Simulation summary

formula  case  theory  remark  ²⁷Al principal hyperfine constant A$_{ii}$ (smallest in magnitude) [MHz]  ²⁷Al principal hyperfine constant A$_{ii}$ (middle in magnitude) [MHz]  aluminum-27 A-tensor principal value with the largest magnitude [MHz]
w-AlN  gallium dopant on an aluminum site neighboring a zinc dopant on an aluminum site, charge +1, spin 1, about Cs symmetry, nucleus: Al with 4 N at 1.87 to 1.90 Å, 3.75 Å from the atom with the most spin, mean of 2 alike  HSE06  the isotropic part lacks core polarization  -11.3  -13.0  -13.3